According to r2SCAN+D3(BJ), Eu4PdCuZn2 [P-6m2] has a Debye temperature ΘD from the average sound velocity of 142.4 K. According to MACE-MPA-0 (machine-learned potential), orthorhombic MgVO3 [No. 63] (-3% (010) biaxial strain, out-of-plane dimension fixed) has a strain energy Es of 19.71 meV/atom and a direction-averaged in-plane stress σip (positive for tension) of -7.595 GPa. At the HSE12 level, trigonal InSnO3 [No. 162] (-0.8% (0001) biaxial strain) shows an onset of the high-absorption region (α ≥ 10/μm) of 3.998 eV, a reflectance R at λ = 589 nm of 10.62 %, a refractive index at a wavelength of 589 nm of 1.967, an extinction coefficient κ (λ = 589 nm) of 0.000, a refractive index at a wavelength of 193 nm of 1.939 and an extinction coefficient κ (λ = 193 nm) of 1.012. According to GGA-PBEsol, Pt2In3 [P-3m1] has an electronic density of states near the Fermi level (within about 0.2 eV) of 0.246 states/eV per atom.